First-principles data

Compound & Symmetry & System & measured & Method & Result \\
\hline
TaNbC2 & #166 & - & - & the RPA on formation and cohesion (on r²SCAN's orbitals) & cohesive energy E_coh from ACFDT-RPA 8.02 eV/atom; energy of formation from the elements within the RPA -0.71 eV/atom \\
GdCrB4 & Pbam & - & - & PBEsol+DMFT at 600 K & magnetic-ion contribution to the states at the poorer edge of that gap 0.00 % \\
Cd2MnI6 & P-31m & - & - & r²SCAN+U+rVV10 & shear elastic modulus 10 GPa; elastic modulus 25 GPa \\
magnesium pyrovanadate (Mg2V2O7) & #15 & - & - & HSE06 & calculated E_gap 4.73 eV \\
NaSrAs3O9·3H2O & #2 & - & - & r²SCAN0 & calculated minimum direct band gap 6.90 eV; ρ_calc 3.19 g/cm3; decomposition energy (negative if stable) 42 meV/atom \\
calcium fluorotitanate (CaTiF6) & #225 & - & - & r2SCAN & net magnetization 0.00 μB/atom \\
sodium orthotellurate (Na6TeO6) & #14 & - & - & diffusion Monte Carlo on cohesion (with LDA's fixed nodes) & E_coh (DMC) 3.52 eV/atom \\
SrCa(CO3)2 & #26 & - & - & r²SCAN+rVV10 & ρ_calc 3.39 g/cm3; decomposition energy (negative if stable) 5 meV/atom; cohesive energy 6.16 eV/atom \\
KGe3As3 & #62 & (0 0 1)-oriented surface & - & r²SCAN+rVV10 & surface energy 0.36 J/m^2 \\
Ba3ScB9O18 & #176 & - & - & r2SCAN & shear elastic modulus 35 GPa; elastic modulus 88 GPa \\
thallium indium selenide (TlInSe2) & #166 & - & TlInSe2 (TlSe type, I4/mcm): smallest direct gap = 1.36 eV (single crystal, forbidden direct transition fit, optical absorption) & HSE06 & calculated minimum direct band gap 1.09 eV \\
C18S2F10 & #2 & (0 1 1)-oriented surface & - & r²SCAN+D4 & surface energy 0.12 J/m^2 \\
Mg3WN4 & Pmn21 & - & - & r2SCAN & shear elastic modulus 62 GPa; elastic modulus 160 GPa \\
Zr2ZnIn3 & Cmmm & (151) surface & - & r2SCAN & surface energy 1.29 J/m^2 \\
ScCoGe3 & Cmmm & (131) surface, no spin & - & r2SCAN & vacuum work function 4.25 eV \\
TlSe-type thallium indium sulfide & #140 & - & - & G₀W₀@r²SCAN, before the exciton & calculated QP gap E_g (G₀W₀, no e–h interaction) 1.99 eV \\